Computed values

1. bixbyite In2O3 in Ia-3, Te on O's site, charge +1, spin 1/2, about C1 symmetry, nucleus: In with 6 O at 2.12 to 2.25 Å, 4.24 Å from the atom with the most spin: hybrid DFT (HSE06) (remark: this charge is never the stable one; the isotropic part lacks core polarization) isotropic part of the ¹¹⁵In hyperfine interaction 85.3 MHz, ¹¹⁵In dipolar hyperfine coupling T (A∥ = A_iso + 2T) 6.04 MHz